We ran HSE06@PBE on the Sn(C) (q = 0) defect (site 1 of 3) in tin monocarbide (P63mc, no. 186) (36-atom cell) and found that its calculated energy gap between occupied and unoccupied states is 0.923 eV.
When the N(O) defect (site 2 of 3) in chromic anhydride (Ama2, no. 40) (16.7% N) is calculated with LDA+U, the calculated energy gap between occupied and unoccupied states is 0.000 eV.
When the Bi(Ge) defect (site 2 of 5) in ordered Ge2.5Si0.5N4 (Pm, no. 6) (1 in 10) is calculated with DFT (PBEsol), the calculated energy gap between occupied and unoccupied states is 0.000 eV.
When the Ge(In) defect in InGa3TeSe3 (P3m1, no. 156) (1 in 4) is calculated with PBE+D3(BJ), the calculated energy gap between occupied and unoccupied states is 0.000 eV.
We ran HSE03 on the Nb(Sn) defect (next to 6 Se) in ordered SnS0.5Se1.5 (P-3m1, no. 164) (25% Nb) and found that its calculated energy gap between occupied and unoccupied states is 0.000 eV.
When a neutral Te-on-Se antisite (site 5 of 5) in Cd5HgSe5Te (P3m1) (36-atom cell) is calculated with DFT-LDA, the calculated energy gap between occupied and unoccupied states is 0.000 eV.
We ran RPBE on the Sb(Ge) defect (4-fold site) in MgAu2TiGe2 (R3m, no. 160) (25% Sb) and found that its calculated energy gap between occupied and unoccupied states is 0.000 eV.
When the V(Sb) (q = 0) defect (next to 1 Ga and 3 In) in In2GaAlSb4 (R3m, no. 160) (32-atom cell) is calculated with DFT-LDA, the calculated energy gap between occupied and unoccupied states is 0.000 eV.
When the V(Sn) (q = 0) defect in ordered Sn0.25Ge0.125Si0.625 (Cmm2, no. 35) (32-atom cell) is calculated with vdW-DF-cx, the calculated energy gap between occupied and unoccupied states is 0.000 eV.
We ran r2SCAN meta-GGA on Ga substituting for Hg (next to 4 Te) in Hg3STe2 (P3m1) (1 in 12) and found that its calculated energy gap between occupied and unoccupied states is 0.000 eV.
When the V(Zn) (q = 0) defect in zinc germanium dinitride (R3m, no. 160) (under -0.8% of biaxial strain in the (0001) plane (on the ordered crystal's own axes), 28-atom cell) is calculated with DFT (PBE), the calculated energy gap between occupied and unoccupied states is 0.000 eV.
When the F(i) (q = 0) defect in rhodochrosite (manganous carbonate) (R-3c, no. 167) (40-atom cell) is calculated with B3LYP, the calculated energy gap between occupied and unoccupied states is 2.945 eV, the net magnetic moment of the simulation cell (spin only) is 3 Bohr magnetons and the largest on-site spin moment is 4.277 Bohr magnetons.
We ran HSEsol on the Sb(Si) defect in tribarium silicate (I4/mcm, no. 140) (1 in 4) and found that its calculated energy gap between occupied and unoccupied states is 1.786 eV, its net magnetic moment of the simulation cell (spin only) is 1 Bohr magnetons and its largest on-site spin moment is 0.246 Bohr magnetons.
When Al2NP (R3m, no. 160) is calculated with r2SCAN+rVV10, the calculated energy gap between occupied and unoccupied states is 0.000 eV.
When the V(Ge) (q = 0) defect (site 2 of 5) in ordered Ge0.625Si0.375 (Cm, no. 8) (32-atom cell) is calculated with r2SCAN meta-GGA, the calculated energy gap between occupied and unoccupied states is 0.000 eV.
We ran PBE0@PBE on the Ge(B) defect in NaMgBO3 (C2/c, no. 15) (16.7% Ge) and found that its calculated energy gap between occupied and unoccupied states is 2.703 eV, its net magnetic moment of the simulation cell (spin only) is 1 Bohr magnetons and its largest on-site spin moment is 0.192 Bohr magnetons.
We ran DFT-LDA on Pt3S4Se2 (P-3m1) (remark: doubtful: it relaxed to a cell whose proportions differ from the given one's by over 8%) and found that its calculated energy gap between occupied and unoccupied states is 0.000 eV.
We ran DFT (PBEsol) on Si substituting for Sb (site 2 of 3) in Ga5As2Sb3 (Cm) (1 in 9) and found that its calculated energy gap between occupied and unoccupied states is 0.000 eV.
We ran HSE06 hybrid DFT on K4IrO4 (I4/m, no. 87) and found that its calculated energy gap between occupied and unoccupied states is 2.288 eV and its largest on-site spin moment is 1.242 Bohr magnetons.
We ran DFT-LDA on diarsenic tritelluride (C2/m, no. 12) (remark: doubtful) and found that its calculated energy gap between occupied and unoccupied states is 0.342 eV.
When the Zn(Ru) defect (site 2 of 2) in PtPdRu2Si4 (Pm, no. 6) (12.5% Zn) is calculated with rev-vdW-DF2, the calculated energy gap between occupied and unoccupied states is 0.000 eV.
We ran PBE+D3 on InGaAlSb3 (P3m1, no. 156) and found that its calculated energy gap between occupied and unoccupied states is 0.000 eV.
We ran vdW-DF-cx on HfZrTi2Se8 (Pmm2, no. 25) and found that its calculated energy gap between occupied and unoccupied states is 0.032 eV.
When the Bi(Pb) defect (next to 3 S and 3 Se) in Pb3SSeTe (P3m1, no. 156) (1 in 12) is calculated with PW91, the calculated energy gap between occupied and unoccupied states is 0.000 eV.